holmium phosphate (HoPO4) (I41/amd, #141), (110) facet, 9.8 Å thick layer / CHGNet 0.3.0 (machine-learned potential) / surface energy 0.76 J/m2
MnScCsBr6 (P312, #149), (11-20) facet, 3.4 Å thick layer / DFT-PBEsol / magnetic moment 0.56 μB/atom